| formula | space group | case | method | remark | result |
|---|---|---|---|---|---|
| reactant complex of the gas-phase protolysis Cu(acac)2 + N2H4 → Cu(NH2NH)(acac) + Hacac | - | doublet; Hacac: acetylacetone (enol), acac: acetylacetonate | PW6B95-D3(BJ)//ωB97X-D3(BJ) | not checked against measurements | enthalpy change from the free reactants at 298 K -40.1 kJ mol⁻¹ |
| CH3CHCHC surface species on an Al3Ti(110) slab with aluminum termination | - | - | RPBE//rev-vdW-DF2 | the same calculation in rev-vdW-DF2 missed its lab check | reaction energy of formation from gaseous CH4 and gaseous H2 5.11 eV |
| HBr adsorbed on Mo(110) precovered with 3.6 Br per nm² | - | 1.12 nm² cell | RPBE//rev-vdW-DF2 | the same calculation in rev-vdW-DF2 missed its lab check on clean surfaces | E_ads (negative if bound) 0.13 eV; change in adsorption energy relative to the clean surface (positive = weaker binding) 0.08 eV |
| a-InGaZnO4 (cooling rate 3 K/ps) | - | Ga atom (bonded to 4 O at 1.80 to 1.92 Å), quenched structure 7, no defects | r²SCAN with semicore states | such values missed their lab check; a learned potential made the glass | ⁷¹Ga NMR quadrupolar coupling parameter C_Q 22.4 MHz |
| free-standing (010) nanosheet of β-Ga2O3 (C2/m) containing 7 layers of cations | - | pristine surface, indexed using lattice parameters 12.2, 3.0 and 5.8 Å | PBEsol on r²SCAN+rVV10 geometries | not checked against measurements; it may have no barrier to the lower form; only metastable | surface formation energy (mean of both faces) 1.5 J/m^2; energy relative to the bulk β (C2/m) phase 473.6 meV per cation; size of the vacuum-level shift from one face to the other 0.19 eV |
| surface reaction CH3O_ads → CH3_ads + O_ads on RhAl(110), Al/Rh termination | - | - | harmonic transition-state theory on rev-vdW-DF2 | this method missed its lab check on barriers | log10 of the forward rate constant in s⁻¹ at 200 °C -0.1; log10 of the forward rate constant in s⁻¹ at 300 °C 2.2; log10 of the forward rate constant in s⁻¹ at 400 °C 3.8; lg(k_rev/s⁻¹) at 300 °C, site-normalised, unit coverages -1.0 |
| gaseous Rh(CO)4 | - | name: tetracarbonylrhodium | B2GP-PLYP-D3(BJ)//ωB97X-D3(BJ) | not checked against measurements | vertical ionisation energy (VIE) 7.60 eV; AIE 6.76 eV; vertical electron affinity 2.29 eV; adiabatic EA 3.19 eV; VDE of the anion 3.93 eV |
| Pd2Si2Y | I4/mmm, #139 | - | HSE | not checked against measurements | ρ₀λ product along a (constant mean free path approximation) 15.1 ×10⁻¹⁶ Ω m²; product of bulk resistivity and electron mean free path for current along c, with constant mean free path 7.62 ×10⁻¹⁶ Ω m²; product of bulk resistivity and electron mean free path, averaged over current directions, with constant mean free path 11.4 ×10⁻¹⁶ Ω m² |
| a regular Zn-O bond near the interface of amorphous HfO2 on amorphous InGaZn4O7 | - | 0.2 Å into the amorphous HfO2 from interface 1, total charge 0, reaction: among the atoms of Zn-O + HF, a step that breaks Zn-O, Zn-O, Hf-O, Hf-F, Hf-O, Hf-O, Hf-F, Hf-O and O-H and forms Ga-O, Hf-O, Hf-O, Hf-O, Hf-F, Hf-F and O-H | HISS | one path at one site in one model; a more direct path may be much lower; not checked against measurements | ETS relative to neutral site + HF(g) 0.52 eV |
| bare TiN(100) surface | - | butylamine adsorbed, supercell area of 1.16 nm² | transition-state theory on optB88-vdW//r²SCAN+rVV10 | not checked against measurements | Arrhenius activation energy Ea,des for desorption of the intact molecule, T = 250 °C 1.22 eV; log10[k_des,mol (s⁻¹)] at 150 °C 3.4; log10[k_des,mol (s⁻¹)] at 250 °C 6.2; log10[k_des,mol (s⁻¹)] at 350 °C 8.0; log10[k_des,mol (s⁻¹)] at 450 °C 9.4 |
| non-crystalline In-Zn oxide of metal composition In:Zn = 2:1 | - | In atom (bonded to 5 O; 2.24 Å from the defect) at an O vacancy holding one H (charge +1; as H on metal; the missing O was bonded to 3 In and 1 Zn; nearest metals Zn at 2.2 Å, In at 2.2 Å, In at 2.3 Å, In at 2.3 Å and Zn at 3.4 Å) | r²SCAN | not checked against measurements; a learned potential made the glass; without the cell's charged background, about 0.2 eV higher per unit of positive charge; with the core hole its sign may differ | initial-state In 1s core-level binding energy shift relative to the In average in the defect-free film -0.39 eV; initial-state In 1s core-level binding energy shift relative to the same atom in the defect-free structure -0.29 eV |
| Σ53 (950)[001] symmetric tilt grain boundary in bcc Ta | - | - | GGA-PBEsol | the same calculation in r2SCAN missed its lab check; may depend on the cell's size | γGB 1.545 J/m^2 |
| one Al adatom on a bare (001)-oriented surface of the tetragonal W2N polymorph with the β-Mo2N crystal structure | - | - | RPBE | the same calculation in r2SCAN+rVV10 missed its lab check on metal adatoms; the surface is metastable, as it has a lower form | E_ads (vs. isolated atom, negative = bound) -3.631 eV |
| an interstitial N2 molecule in amorphous In-Ga-Zn oxide (In:Ga:Zn = 1:1:4) | - | at a site beside a void where it rests at charge 0 as an N2 molecule, with N bonded to no metal, and N bonded to no metal, Fermi level at the conduction band minimum, against N2 gas | r²SCAN | a learned potential made the glass; not checked against measurements; without dispersion; one site in one model | formation energy in charge state 0 0.82 eV |
| bare a-HfO2 | - | reaction HfCl4 → HfCl3* + Cl* (dissociative adsorption), simulation cell of area 1.19 nm² | transition-state theory on RPBE//r²SCAN+rVV10 | r2SCAN+rVV10 missed its lab check on barriers; a lower path may exist; one patch of a glass that a learned potential made | log10 of the rate constant (s⁻¹) for reaction from the adsorbed state at 100 °C 3.3; log10 of the rate constant (s⁻¹) for reaction from the adsorbed state at 200 °C 5.2; log10 of the rate constant (s⁻¹) for reaction from the adsorbed state at 300 °C 6.5; log10 of the rate constant (s⁻¹) for reaction from the adsorbed state at 400 °C 7.4 |
| the gas-phase dissociative electron attachment e⁻ + WCl5(NHMe) → WCl5 + NHMe⁻ | - | - | B2GP-PLYP-D3(BJ)//ωB97X-D3(BJ) | not checked against measurements | thermodynamic threshold energy at 0 K 2.17 eV |